an O vacancy near the interface of amorphous Al2O3 on amorphous In3GaZn2O8, 1.4 Å into the amorphous Al2O3 from interface 2, total charge +1, reaction: H in the O vacancy → the vacancy + H on a nearby anion / HISS (remark: one path at one site in one model; the products have a lower arrangement; not checked against measurements) / reverse barrier 0.77 eV / reaction energy (final less initial state) 1.46 eV